DFT results

transition-state theory on ωB97M(2)//PBE0-D3(BJ) predicts that the gas-phase reaction ZrCl3(NEtMe) → ZrHCl3 + MeN=CHMe (remark: not checked against measurements; the saddle lies below the separated products) has a log10 of the high-pressure rate constant in s⁻¹ (200 °C) of -6.5, a log10 of the high-pressure rate constant in s⁻¹ (300 °C) of -3.0 and a log10 of the high-pressure rate constant in s⁻¹ (400 °C) of -0.6.

r2SCAN predicts that a nearest-neighbor H_i–N_O pair in monoclinic zirconium(IV) oxide in P2_1/c (charge 0, on the O site with 3 Zr at 2.05 to 2.16 Å) (remark: such values missed their lab check, which had only other elements) has an initial-state Zr 3d binding-energy shift from the perfect crystal (one atom 2.2 Å from the defect's centre) of -0.17 eV, an initial-state Zr 3d binding-energy shift from the perfect crystal (one atom 2.3 Å from the defect's centre) of -0.15 eV, an initial-state Zr 3d binding-energy shift from the perfect crystal (one atom 2.4 Å from the defect's centre) of -0.15 eV and an initial-state Zr 3d binding-energy shift from the perfect crystal (mean over 2 atoms 3.2 Å from the defect's centre) of -0.01 eV.

ωB97M-V/C-PCM//B3LYP-D4 predicts that the aqueous cleavage of the Zn-O bond of Zn(OH)(H2O)2-OZn(OH)(H2O)2 (a cluster model of an oxide of In, Ga, Zn or Sn, such as IGZO or ITO) by Cl⁻ (3 further explicit waters, etchant at 1 mol/L, a path on which the metal first binds the new group) (remark: this method missed its lab check; the metal has fewer neighbors than in many solids, so may react far more easily than its film; the metal may hold too few waters; ωB97M-V's barriers on metals are below measured ones; forms with a further bridge, which can be much lower, were left out) has a Gibbs energy barrier at 25 °C (largest rise from the reactants or any minimum reached first) of 28.2 kJ/mol and a log10 of the Eyring rate per bond in s⁻¹ (25 °C, 1 mol/L of etchant) of 7.9.

optB86b-vdW on r2SCAN geometries gives Cu_Ta in Ta4N3 (tantalum nitride) in I4/mmm (an ordered alloy, the lowest of the inequivalent sites) (remark: not checked against measurements) a solution energy (against bulk Cu and bulk Ta) of 1.82 eV.

HSE06 on r2SCAN geometries gives a Ga atom (bonded to 4 O; to 5 O without the defect; 2.93 Å from the defect) at an O vacancy (charge +2; the missing O was bonded to 1 Ga and 3 Zn; nearest metals Zn at 2.1 Å, Zn at 2.6 Å, Zn at 2.7 Å, Ga at 2.9 Å and In at 3.5 Å) in non-crystalline InGaZnO4 (remark: such values missed their lab check; a learned potential made the glass) a quadrupole coupling C_Q of ⁷¹Ga of -26.5 MHz.

ωB97M-V//ωB97X-D3(BJ) predicts that Ta(CF3)Cl4⁻(g) → Ta(CF3)Cl3⁻(g) + Cl(g) (remark: not checked against measurements) has a dissociation energy at 0 K of 4.21 eV.

ωB97M-V/SMD//B3LYP-D4 predicts that the third transition state in the aqueous cleavage of the Si-O bond of Si(OH)3-OSi(OH)3 (a cluster model of SiO2) by water (helped by H2SO4) (3 further explicit waters, etchant at 1 mol/L, its parts already together, associative path; at this point: Si-O breaks and H transfer) has a Si-O Wiberg bond order (bond to the leaving group) of 0.21, an intrinsic atomic orbital charge on the central Si of 1.91 e and an intrinsic atomic orbital charge on the leaving O of -0.87 e.

LDA on r2SCAN+rVV10 geometries gives a proton sitting on O at the 180° domain wall parallel to (010) in the polar orthorhombic Pca2₁ phase of HfO2 (with the tetragonal pattern kept and the polar layers in register, charge +1, defect at (0.25, 0.75, 0.25) of the non-polar parent's cell, 3-fold O site, one defect per 53 Å² of wall) (remark: not checked against measurements; the proton changes its anion as the wall passes; uncorrected for its images' field, which can attract the wall) a size of its energy difference between the two domains of 0.008 eV.

B2GP-PLYP-D3(BJ)//ωB97X-D3(BJ) predicts that the gas-phase dissociative ionization e⁻ + ZrCp(NMe2) → ZrCp + NMe2⁺ + 2 e⁻ (remark: not checked against measurements; a ground state's spin is unsure; the ion is taken intact, though it has a lower isomer) has a thermochemical threshold energy at 0 K of 12.82 eV.

r2SCAN on r2SCAN+rVV10 geometries predicts that 2H-MoS2 (space group P63/mmc) with As replacing 1% of the S atoms (3.7×10²⁰ cm⁻³) (bulk layered crystal, periodic array of neutral dopants, at the undoped r2SCAN+rVV10 lattice, no spin-orbit coupling) (remark: the same calculation in HSE06 missed its lab check) has an optical effective mass (undoped host with as many holes in rigid bands) of 0.785 m_e and a unscreened plasma energy (undoped host with as many holes in rigid bands) of 0.805 eV.

PBEsol ΔSCF on r2SCAN+rVV10 geometries predicts that a surface O atom (bonded to Si, and to Hf of the adsorbate; 0.5 Å below the adsorbate-free surface's top heavy atom) beside reacted HfCl4 (split into Cl3Hf (on O) and Cl (on Si)) on amorphous SiO2 with a surface Si-CH3 density of 4.1 nm⁻² (coverage 0.69 per nm²) (remark: its lab check passed, but had no case like this; one small patch, and a learned potential made the glass; other products may be lower) has a core-level O 1s binding energy (from the vacuum level of the adsorbate-free surface, calibrated to one measured line) of 536.75 eV and a core-level O 1s binding-energy shift (relative to the substrate's own line) of -0.56 eV.

RPBE predicts that B at the coincidence heterointerface of Ir(111) on Si-terminated 3C-SiC(111) (one solute atom per 0.77 nm², matched at 4:3 surface cells, rotated by 30°, SiC strained by 1.9% and 1.9%) (remark: not checked against measurements; an idealized interface, with no sites tried inside the SiC) has a segregation energy from an interstitial site in bulk Ir (negative if bound) (most stable site) of -1.05 eV.

r2SCAN ΔSCF on r2SCAN+rVV10 geometries gives a Se atom (bonded to 3 Ir of the surface) of reacted H2Se (split into Se (on Ir) and 2 × H (on Ir)) on uncovered (111) face of iridium (coverage 0.98 per nm²) (remark: its lab check passed, but had no case like this; its calibration, in a metal, may not carry over; other products may be lower) a core-level Se 3d5/2 binding energy (from the Fermi level, calibrated to one measured line) of 54.39 eV.

HSE06 predicts that a Ge vacancy (V_Ge) near the interface of a coherent Si0.5Ge0.5 film on Si(001) (4.9 Å into the Si0.5Ge0.5 from interface 1, at a site bonded to 2 Ge + 2 Si) (remark: one site in one model; this method missed its lab check) has a transition level above valence band of Si (-1/-2) of 1.04 eV and a transition level below conduction band of Si (-1/-2) of 0.09 eV.

PBEsol gives the band of the Ge-H stretch of GeH bonded to three Si (one mode per cell) at the reacting site before the step Si-H* + MoO2Cl2 → Si-MoO2Cl* + HCl on hydrogen-covered (100) face of Si0.5Ge0.5 (2×1 phase, one H bound to each dimer atom) (1.2 nm² cell) (remark: one random arrangement of the alloy) a harmonic wavenumber of 2010 cm-1.

CCSD(T)//PBE0-D3(BJ) gives the gas-phase reaction SnH3(NMe2) → SnH3 + NMe2 (remark: not checked against measurements) a bond dissociation enthalpy at 298 K of 256.8 kJ/mol.